crystal & space group & case & theory & result \\
\hline
SbSc₄Te₄ & No. 12 & uniaxially strained by -3% along [001] & DFT-PBEsol & lowest ω_opt(Γ) (< 0 if imaginary) 62.45 1/cm \\
Nb₆RuSn & No. 200 & - & hybrid DFT (HSE06) & lowest ω_opt(Γ) (< 0 if imaginary) 120.5 1/cm \\
InPO₄ (indium orthophosphate) & No. 20 & - & SevenNet-0+D3(BJ) (machine-learned potential) & lowest ω_opt(Γ) (< 0 if imaginary) 52.60 1/cm \\
alpha-germanium(II) selenide & - & -1% isotropic strain within the (001) plane & rVV10 & lowest ω_opt(Γ) (< 0 if imaginary) 27.02 1/cm \\
ordered Hf₀.₅Zr₀.₅Se₁.₅Te₀.₅ & No. 156 & uniaxially strained by -2.25% along [11̄00] & rVV10 & lowest ω_opt(Γ) (< 0 if imaginary) 21.92 1/cm \\
Cs₂F₄O₂Os & No. 12 & - & DFT-PBEsol & lowest ω_opt(Γ) (< 0 if imaginary) 51.26 1/cm \\
stibnite (Sb2S3) & Pnma & - & r2SCAN+D3(BJ) & lowest ω_opt(Γ) (< 0 if imaginary) 23.89 1/cm \\
Cs₂HgSe₄Si & No. 82 & - & PET-OMAD-S (machine-learned potential) & lowest ω_opt(Γ) (< 0 if imaginary) 23.15 1/cm \\
CaF₆VZn & No. 149 & +3.6% isotropic strain within the (0001) plane & MACE-MPA-0 (machine-learned potential) & lowest ω_opt(Γ) (< 0 if imaginary) 113.2 1/cm \\
MgSi₄ & No. 87 & - & MACE-MPA-0 (machine-learned potential) & lowest ω_opt(Γ) (< 0 if imaginary) 80.67 1/cm \\
ordered Ba₂Si₀.₅Ge₀.₅O₄ & No. 31 & - & DFT-PBEsol & lowest ω_opt(Γ) (< 0 if imaginary) 23.50 1/cm \\
Cu₄RhTi & No. 216 & - & PET-OMAD-S (machine-learned potential) & lowest ω_opt(Γ) (< 0 if imaginary) 86.24 1/cm \\
GeNbNi & No. 216 & - & DFT-PBEsol & lowest ω_opt(Γ) (< 0 if imaginary) 212.4 1/cm \\
wurtzite boron monophosphide & No. 186 & - & DFT (r2SCAN) & lowest ω_opt(Γ) (< 0 if imaginary) 223.9 1/cm \\
In₂Ir & No. 225 & - & N12 & lowest ω_opt(Γ) (< 0 if imaginary) 144.6 1/cm \\
Zr2Au3 & P4/nmm & - & hybrid DFT (HSE06) & lowest ω_opt(Γ) (< 0 if imaginary) 45.23 1/cm \\
Ca₂NiRhZn & No. 44 & at 9 GPa & hybrid DFT (HSE06) & lowest ω_opt(Γ) (< 0 if imaginary) 121.0 1/cm \\
AgLiS & No. 67 & - & MACE-MPA-0 (machine-learned potential) & lowest ω_opt(Γ) (< 0 if imaginary) 49.59 1/cm \\
Bi₂N & No. 141 & - & PET-OMat-S (machine-learned potential) & lowest ω_opt(Γ) (< 0 if imaginary) -189.2 1/cm \\
B₂NbW & No. 26 & - & PET-OMat-S (machine-learned potential) & lowest ω_opt(Γ) (< 0 if imaginary) 128.3 1/cm \\
ordered In₀.₇₅Al₀.₂₅P & No. 38 & - & DFT-PBEsol & lowest ω_opt(Γ) (< 0 if imaginary) 52.60 1/cm; Tr(κ_L)/3 at 300 K 28.97 W/(m·K); average lattice thermal conductivity of the isotopically pure crystal at 300 K 29.09 W/(m·K) \\
ordered Mg₀.₂₅Cd₀.₂₅Hg₀.₅Se & No. 6 & - & DFT (r2SCAN) & lowest ω_opt(Γ) (< 0 if imaginary) 19.93 1/cm \\
SrMgBiH & P4/nmm & - & DFT (r2SCAN) & lowest ω_opt(Γ) (< 0 if imaginary) 66.66 1/cm \\
CSiSn₈ & No. 82 & - & hybrid DFT (HSE06) & lowest ω_opt(Γ) (< 0 if imaginary) 55.88 1/cm \\